delta-GaSe [P63mc], sheet, 2 layers by DFT-LDA => direction-averaged hole mass m_h (harmonic mean) 1.995 mₑ